Calculated properties

We ran DFT (PBEsol) on Sr2ZrSnO6 (P4/mmm) and found that its volume is 13.8 Å³/atom.

When Hf3Sn3N8 (P-6) (at 10 GPa) is calculated with PET-OMat-S (machine-learned potential), the volume is 15.4 Å³/atom.

When TaW7 (C2/m) (-1.5% biaxial strain in the (001) plane) is calculated with DFT (PBE), the density of states within about 0.2 eV of the Fermi level is 0.387 states/eV per atom, the energy relative to the unstrained cell is 11.60 meV/atom and the mean in-plane stress, positive in tension is -7.616 GPa.

When AgLiO6Ta2 (Cmmm) is calculated with r2SCAN meta-GGA, the hole mass (harmonic mean over directions) is 0.974 m_e.

When Co3Fe2Mn3 (R-3m) is calculated with SevenNet-0 (machine-learned potential), the elastic constant C11 is 184.1 GPa, the elastic constant C12 is 25.95 GPa, the elastic constant C13 is -11.75 GPa, the elastic constant C33 is 208.5 GPa and the elastic constant C44 is 30.30 GPa.

We ran PET-MAD-S 1.6 (machine-learned potential) on ScAl3O6 (P-3m1) (at 8 GPa) and found that its volume is 9.4 Å³/atom.

When CuIn4GaS8 (F-43m) (-1% biaxial strain in the (111) plane) is calculated with DFT-LDA, the density of states within about 0.4 eV of the Fermi level is 0.063 states/eV per atom, the energy relative to the unstrained cell is 2.018 meV/atom and the mean in-plane stress, positive in tension is -1.604 GPa.

When La2O7Pt2 (Fd-3m) is calculated with DFT (PBEsol), the lattice constant a is 10.48 Å, the density is 8.997 g/cm³ and the mean distance to the nearest neighbour is 2.106 Å.

When Sn2GeSiO8 (Cmm2) is calculated with MACE-MPA-0 (machine-learned potential), the shear modulus (Hill average) is 115.8 GPa, the Young's modulus (Hill average) is 291.1 GPa, the Poisson's ratio (Hill average) is 0.257, the longitudinal speed of sound in a polycrystal is 7.634 km/s, the transverse speed of sound in a polycrystal is 4.367 km/s and the elastic Debye temperature is 657.1 K.

We ran optB86b-vdW on tetragonal perovskite O3PbV (spins alternating (110) planes) and found that its largest spin moment on one atom is 0.881 μB.

We ran PBE+U on LiO9VW2 (P-3m1) and found that its formation energy is -2.19 eV/atom.

When Mo3S8W (Pmm2) is calculated with DFT (PBE) (remark: doubtful), the mean electron effective mass is 0.68 m_e.